| Compound | Symmetry | Case | observed | Method | Remark | Result |
|---|---|---|---|---|---|---|
| sodium orthothiostannate | P4̄2₁c, #114 | +2% uniaxial deformation along [110], cell otherwise fixed | - | r²SCAN | - | electron effective mass 0.36 mₑ |
| ordered Mg₀.₂₅Cd₀.₅Zn₀.₂₅S | Pm, #6 | biaxially strained by -1.2% in the (001) plane | - | HSE06@PBE | - | calculated bandgap energy 2.8 eV |
| ordered ZnSe₀.₂₅Te₀.₇₅ | P4̄m2, #115 | - | - | rSCAN | doubtful: it includes the strain energy of another functional's geometry | heat of formation -0.6 eV per atom |
| magnesium monoxide | F4̄3m, #216 | at the lattice parameters of ZnO | MgO (periclase, Fm-3m): shear modulus 131 GPa (298 K, isotropic aggregate (VRH)); unstrained MgO (cubic, Fm-3m): Young's modulus 320 GPa | PBEsol+D3 | - | isotropic shear modulus μ (Hill approximation) 37.12 GPa; modulus of elasticity (Hill average) 101.6 GPa; stiffness matrix element C11 144.7 GPa; stiffness matrix element C12 120.2 GPa; stiffness matrix element C44 74.62 GPa |
| ordered YSc₀.₅In₀.₅N₂ | R3m, #160 | biaxially strained by -1.5% in the (0001) plane | - | PBEsol | - | mean atomic volume 13 Å³/atom |
| NiPd | Pm3̄m, #221 | - | - | MACE-MPA-0 (machine-learned potential) | - | mean atomic volume 13 Å³/atom |
| BaMn₂O₇Sr₂ | I4/mmm, #139 | - | - | PBE+U | - | lattice constant a 3.941 Å; c 20.43 Å |
| ordered Ga₀.₅Al₀.₅N | R3m, #160 | +1.5% [112̄0] uniaxial strain | - | SevenNet-0+D3(BJ) (machine-learned potential) | - | strain energy per atom 1.884 meV atom⁻¹; tension-positive uniaxial stress 3.701 GPa |